Computed values

Within r²SCAN on an unrelaxed geometry taken from a crystal, gaseous Mo(C6H8N)3 (C6H8N has SMILES Cc1ccc(C)[n-]1) (corresponding to the crystal of space group P21/c with a primitive cell of 8 formula units) is found to have an energy of the S = 3/2 state relative to the S = 1/2 state of 228 kJ/mol.